Computed values

Compound & Symmetry & System & Functional & Workfunction [eV] & experiment \\
\hline
In3B2PAs4 & Imm2 & (100) surface, 7.6 Å film & DFT (PBEsol) & 4.53 & - \\
La₄Ga₂Al(10-11) slab & R-3m & film thickness 4.4 Å & hybrid DFT (HSE06) & 2.33 & - \\
hcp Ca(0001) slab & - & film thickness 9.6 Å & hybrid DFT (HSE06) & 3.08 & Ca (Fm-3m): work function = 2.87 eV (photoelectric) \\
CaLa4Au5 & - & (110) film, about 10 Å thick ({110} on the underlying cubic axes) & DFT (PBEsol) & 2.85 & - \\